Compound  Case  Method  Remark  Core-level In 3d binding-energy shift (relative to its element's mean in the defect-free film) [eV]
am-In2O3  In atom (with a share of the trapped electrons; neighbours O at 2.14, 2.14, 2.16 and 2.45 Å; nearest metal In at 2.88 Å; 3.1 Å from the defect) at interstitial H (charge -1; as a hydroxyl; nearest metals In at 2.4 Å, In at 2.5 Å, In at 2.6 Å, In at 2.8 Å and In at 3.1 Å)  r²SCAN ΔSCF  not checked against measurements; a learned potential made the glass; the structure isn't a minimum in HSE06; metals trap two of the electrons, and in HSE06 such forms are almost never as stable as charge +1; includes a lasting rearrangement of the glass; without the cell's charged background, about 0.2 eV higher per unit of positive charge  0.04